First-principles data

amorphous Ga-Zn mixed oxide with a molar Ga-to-Zn ratio of 1:2, Zn atom (bonded to 4 O; 2.21 Å from the defect) at interstitial H (charge -1; as a hydroxyl; nearest metals Zn at 2.2 Å, Zn at 2.4 Å, Zn at 2.4 Å, Zn at 2.5 Å and Zn at 2.6 Å) by r2SCAN (remark: not checked against measurements; a learned potential made the glass; metals trap two of the electrons, and in HSE06 such forms are almost never as stable as charge +1; includes a lasting rearrangement of the glass; without the cell's charged background, about 0.2 eV higher per unit of positive charge; with the core hole its sign may differ) → initial-state contribution to the Zn 1s binding energy shift from the average over Zn atoms in the defect-free film 0.07 eV, initial-state zinc 1s core-electron binding energy minus that of the same atom without the defect 0.06 eV
amorphous In-Ga-Zn-O (In:Ga:Zn = 1:3:6), Zn atom (bonded to 4 O; 4.00 Å from the defect) at interstitial H (charge +1; as a hydroxyl; nearest metals Zn at 2.4 Å, Zn at 2.4 Å, Zn at 2.5 Å, Ga at 2.6 Å and Zn at 2.6 Å) by r2SCAN (remark: not checked against measurements; a learned potential made the glass; without the cell's charged background, about 0.2 eV higher per unit of positive charge; with the core hole its sign may differ) → initial-state contribution to the Zn 1s binding energy shift from the average over Zn atoms in the defect-free film 0.22 eV, initial-state zinc 1s core-electron binding energy minus that of the same atom without the defect 0.09 eV
amorphous In-Zn mixed oxide with a molar In-to-Zn ratio of 1:2, Zn atom (bonded to 4 O; 3.22 Å from the defect) at an O vacancy (charge +2; the missing O was bonded to 3 In and 1 Zn; nearest metals In at 2.2 Å, Zn at 2.2 Å, In at 2.5 Å, In at 2.5 Å and Zn at 3.2 Å) by r2SCAN (remark: not checked against measurements; a learned potential made the glass; includes a lasting rearrangement of the glass; without the cell's charged background, about 0.2 eV higher per unit of positive charge; with the core hole its sign may differ) → initial-state contribution to the Zn 1s binding energy shift from the average over Zn atoms in the defect-free film 0.07 eV, initial-state zinc 1s core-electron binding energy minus that of the same atom without the defect -0.05 eV
amorphous Ga-Zn mixed oxide with a molar Ga-to-Zn ratio of 2:1, Zn atom (neighbours O at 1.91, 1.94, 1.98 and 2.15 Å; nearest metal Zn at 2.89 Å; 2.56 Å from the defect) at interstitial H (charge +1; as a hydroxyl; nearest metals Ga at 2.3 Å, Zn at 2.6 Å, Zn at 2.6 Å, Ga at 3.1 Å and Zn at 3.1 Å) by r2SCAN (remark: not checked against measurements; a learned potential made the glass; without the cell's charged background, about 0.2 eV higher per unit of positive charge; with the core hole its sign may differ) → initial-state contribution to the Zn 1s binding energy shift from the average over Zn atoms in the defect-free film 0.14 eV, initial-state zinc 1s core-electron binding energy minus that of the same atom without the defect 0.63 eV
amorphous Ga-Zn mixed oxide with a molar Ga-to-Zn ratio of 1:5, Zn atom (neighbours O at 1.92, 1.96 and 1.99 Å; H at 1.61 Å; nearest metal Zn at 2.84 Å; 1.61 Å from the defect) at an O vacancy holding two H (charge 0; as two H on metals; the missing O was bonded to 4 Zn; nearest metals Zn at 1.6 Å, Zn at 2.1 Å, Zn at 2.1 Å, Zn at 2.7 Å and Zn at 3.5 Å) by r2SCAN (remark: not checked against measurements; a learned potential made the glass; includes a lasting rearrangement of the glass; with the core hole its sign may differ) → initial-state contribution to the Zn 1s binding energy shift from the average over Zn atoms in the defect-free film 0.39 eV, initial-state zinc 1s core-electron binding energy minus that of the same atom without the defect 0.46 eV
amorphous In-Zn mixed oxide with a molar In-to-Zn ratio of 1:5, Zn atom (bonded to 4 O; 3.94 Å from the defect) at an O vacancy holding two H (charge +2; as one H on metal and a hydroxyl; the missing O was bonded to 2 In and 2 Zn; nearest metals Zn at 1.9 Å, Zn at 1.9 Å, In at 2.6 Å, In at 2.9 Å and Zn at 3.3 Å) by r2SCAN (remark: not checked against measurements; a learned potential made the glass; without the cell's charged background, about 0.2 eV higher per unit of positive charge; with the core hole its sign may differ) → initial-state contribution to the Zn 1s binding energy shift from the average over Zn atoms in the defect-free film 0.06 eV, initial-state zinc 1s core-electron binding energy minus that of the same atom without the defect -0.12 eV
amorphous In-Zn oxide (In:Zn = 1:3), Zn atom (bonded to 4 O; 2.59 Å from the defect) at an O vacancy with one H 4.1 Å away (charge -1; as H on metal; the missing O was bonded to 1 In and 3 Zn; the metals nearest to the vacant site are In at 1.4 Å, Zn at 1.8 Å, Zn at 2.1 Å, Zn at 2.7 Å and Zn at 3.3 Å) by r2SCAN (remark: not checked against measurements; a learned potential made the glass; it may ionize in a larger cell; metals trap two of the electrons, and in HSE06 such forms are almost never as stable as charge +1; without the cell's charged background, about 0.2 eV higher per unit of positive charge; with the core hole its sign may differ) → initial-state contribution to the Zn 1s binding energy shift from the average over Zn atoms in the defect-free film -0.28 eV, initial-state zinc 1s core-electron binding energy minus that of the same atom without the defect -0.36 eV
amorphous In-Zn mixed oxide with a molar In-to-Zn ratio of 1:1, Zn atom (bonded to 4 O; 2.97 Å from the defect) at an O vacancy (charge +2; the missing O was bonded to 2 In and 2 Zn; nearest metals In at 2.4 Å, In at 2.7 Å, Zn at 2.7 Å, Zn at 2.7 Å and Zn at 2.7 Å) by r2SCAN (remark: not checked against measurements; a learned potential made the glass; without the cell's charged background, about 0.2 eV higher per unit of positive charge; with the core hole its sign may differ) → initial-state contribution to the Zn 1s binding energy shift from the average over Zn atoms in the defect-free film -0.15 eV, initial-state zinc 1s core-electron binding energy minus that of the same atom without the defect 0.27 eV
amorphous In-Ga-Zn-O (In:Ga:Zn = 1:4:1), Zn atom (bonded to 4 O; 2.58 Å from the defect) at interstitial H (charge -1; as a hydroxyl; nearest metals Ga at 2.3 Å, Zn at 2.6 Å, Ga at 2.6 Å, In at 2.8 Å and Zn at 2.9 Å) by r2SCAN (remark: not checked against measurements; a learned potential made the glass; metals trap two of the electrons, and in HSE06 such forms are almost never as stable as charge +1; includes a lasting rearrangement of the glass; without the cell's charged background, about 0.2 eV higher per unit of positive charge; with the core hole its sign may differ) → initial-state contribution to the Zn 1s binding energy shift from the average over Zn atoms in the defect-free film 0.44 eV, initial-state zinc 1s core-electron binding energy minus that of the same atom without the defect 0.31 eV
amorphous In-Ga-Zn-O (In:Ga:Zn = 1:1:2), Zn atom (bonded to 4 O; 3.67 Å from the defect) at interstitial H (charge +1; as a hydroxyl; nearest metals Zn at 2.3 Å, Zn at 2.4 Å, Ga at 2.8 Å, Zn at 3.1 Å and Ga at 3.2 Å) by r2SCAN (remark: not checked against measurements; a learned potential made the glass; without the cell's charged background, about 0.2 eV higher per unit of positive charge; with the core hole its sign may differ) → initial-state contribution to the Zn 1s binding energy shift from the average over Zn atoms in the defect-free film 0.42 eV, initial-state zinc 1s core-electron binding energy minus that of the same atom without the defect 0.31 eV
amorphous Ga-Zn mixed oxide with a molar Ga-to-Zn ratio of 1:1, Zn atom (bonded to 5 O; 2.49 Å from the defect) at interstitial H (charge -1; as a hydroxyl; nearest metals Ga at 2.4 Å, Zn at 2.5 Å, Zn at 2.5 Å, Ga at 2.8 Å and Ga at 3.0 Å) by r2SCAN (remark: not checked against measurements; a learned potential made the glass; metals trap two of the electrons; without the cell's charged background, about 0.2 eV higher per unit of positive charge; with the core hole its sign may differ) → initial-state contribution to the Zn 1s binding energy shift from the average over Zn atoms in the defect-free film 0.12 eV, initial-state zinc 1s core-electron binding energy minus that of the same atom without the defect -0.04 eV
amorphous In-Ga-Zn-O (In:Ga:Zn = 2:3:1), Zn atom (bonded to 5 O; 3.81 Å from the defect) at interstitial H (charge -1; as H on metal; nearest metals Zn at 1.6 Å, Zn at 1.8 Å, In at 2.6 Å, Ga at 3.1 Å and Ga at 3.4 Å) by r2SCAN (remark: not checked against measurements; a learned potential made the glass; usually not the lowest form at this charge; includes a lasting rearrangement of the glass; without the cell's charged background, about 0.2 eV higher per unit of positive charge; with the core hole its sign may differ) → initial-state contribution to the Zn 1s binding energy shift from the average over Zn atoms in the defect-free film 0.20 eV, initial-state zinc 1s core-electron binding energy minus that of the same atom without the defect -0.13 eV
amorphous In-Zn mixed oxide with a molar In-to-Zn ratio of 2:1, Zn atom (neighbours O at 1.97, 2.00, 2.08, 2.12 and 2.19 Å; nearest metal Zn at 2.91 Å), quenched, defect-free, sample ID 5 by r2SCAN (remark: not checked against measurements; a learned potential made the glass) → initial-state contribution to the Zn 1s binding energy shift from the average over Zn atoms in the defect-free film 0.09 eV
amorphous In-Ga-Zn oxide (In:Ga:Zn = 5:1:3), Zn atom (neighbours O at 1.95, 1.95, 1.97 and 2.09 Å; nearest metal In at 2.85 Å; 2.23 Å from the defect) at an O vacancy (charge +2; the missing O was bonded to 2 In and 2 Zn; nearest metals In at 2.1 Å, Zn at 2.2 Å, In at 2.6 Å, Zn at 2.8 Å and In at 3.4 Å) by r2SCAN (remark: not checked against measurements; a learned potential made the glass; without the cell's charged background, about 0.2 eV higher per unit of positive charge; with the core hole its sign may differ) → initial-state contribution to the Zn 1s binding energy shift from the average over Zn atoms in the defect-free film 0.54 eV, initial-state zinc 1s core-electron binding energy minus that of the same atom without the defect 0.56 eV
amorphous In-Ga-Zn-O (In:Ga:Zn = 2:1:3), Zn atom (bonded to 4 O; 3.89 Å from the defect) at an O vacancy (charge +2; the missing O was bonded to 2 In and 1 Zn; nearest metals Zn at 2.3 Å, In at 2.3 Å, In at 2.8 Å, In at 3.1 Å and In at 3.2 Å) by r2SCAN (remark: not checked against measurements; a learned potential made the glass; without the cell's charged background, about 0.2 eV higher per unit of positive charge; with the core hole its sign may differ) → initial-state contribution to the Zn 1s binding energy shift from the average over Zn atoms in the defect-free film -0.35 eV, initial-state zinc 1s core-electron binding energy minus that of the same atom without the defect -0.23 eV